Calculated properties

## InGaZnO4 (amorphous, low density, 4.75 g/cm³), O atom (neighbours Ga at 1.89 Å (which has 4 O), In at 2.10 Å (5 O), In at 2.11 Å (4 O); 3.02 Å from the defect) at an O vacancy (charge +1; the missing O was bonded to 1 In and 2 Ga; nearest metals In at 1.8 Å, Ga at 1.8 Å, Ga at 2.8 Å, Ga at 3.2 Å and Zn at 3.6 Å)
r²SCAN results
remark: a learned potential made the glass; this form is never the stable one in HSE06
l = 0 component of the spin population in the atom's PAW augmentation sphere: 0.009 electrons
p-electron spin moment of the atom within its PAW sphere: 0.053 electrons